Calculated properties

Formula, Case, Theory, Remark, Result
bare TiN(100), "reaction SiMe2(nOct)(NMe2) → C12H28NSi* + H* (by C-H scission, with the H going to the surface's N; SiMe2(nOct)(NMe2) = (dimethylamino)dimethyl(octyl)silane), 1.78 nm² cell", optB88-vdW//r2SCAN+rVV10, r2SCAN+rVV10 missed its lab check on barriers; crowded by its periodic images, activation energy from the adsorbed state 1.27 eV; ETS relative to the separated reactants -0.65 eV
amorphous HfO2 film surface with an areal OH density of 6.7/nm², "reaction C7H18NO3Si* + H* → C7H19NO3Si at a full inhibitor layer of (3-aminopropyl)triethoxysilane (bound by APTES + H* → SiC7H18NO2* + C2H6O; 1.7 per nm²), 1.19 nm² of surface per supercell", ωB97M-V//r2SCAN+rVV10, r2SCAN+rVV10 missed its lab check on layers' densities and losses; one patch of a glass that a learned potential made; the reference surface relaxed to a lower form, activation barrier 1.49 eV; ΔE_rxn to the adsorbed products 1.29 eV; reaction energy including product desorption 4.36 eV; by-product desorption energy 3.07 eV
H/Si(110) (1 H on each first-layer Si), "reaction Si-H* + Hf(NEtMe)4 → Si-Hf(NEtMe)3* + HNEtMe (Hf(NEtMe)4 = tetrakis(ethylmethylamido)hafnium), 1.25 nm² of surface per supercell", ωB97M-V//r2SCAN+rVV10, r2SCAN+rVV10 missed its lab check on barriers; a higher saddle may lie on the way; crowded by its periodic images, activation energy from the adsorbed state 0.95 eV
"amorphous Si3N4 with 4.3 NH2 and 4.3 NH per nm², carrying the product of CoCp(CO)2 → Co(C5H5)(CO)* + CO", "reaction Co(C5H5)(CO)* + H2 → CoH(C5H5)(CO)* + H* (with that H on an atom that held the fragment), 1.16 nm² of surface per supercell", optB88-vdW//r2SCAN+rVV10, "not checked against measurements; a spin crossing wasn't calculated; from a constrained structure, not a true saddle; its edge-sharing tetrahedra may be unusually reactive; its electronic state is in doubt; one patch of a glass that a learned potential made; the precursor's own reaction is doubtful; the slab has a lower form", activation energy from the adsorbed state 0.83 eV; ETS relative to the separated reactants 0.71 eV
amorphous SiO2 with 4.1 OH per nm², "reaction O-H* + Ir(MeCp)(chd) → O-Ir(MeCp)(chd·H)* (Ir(MeCp)(chd) = (1,3-cyclohexadiene)(methylcyclopentadienyl)iridium), 1.45 nm² cell", ωB97M-V//r2SCAN+rVV10, r2SCAN+rVV10 missed its lab check on barriers; one patch of a glass that a learned potential made; the saddle may be that of another motion; the slab has a lower form, activation energy from the adsorbed state 1.07 eV; ETS relative to the separated reactants -0.10 eV